Calculations on amorphous Si77B23 oxynitride with 48% N with r²SCAN+rVV10 (remark: a learned potential made the glass) yield a longitudinal sound velocity of 7.93 km s⁻¹ and a shear wave velocity of 4.54 km s⁻¹.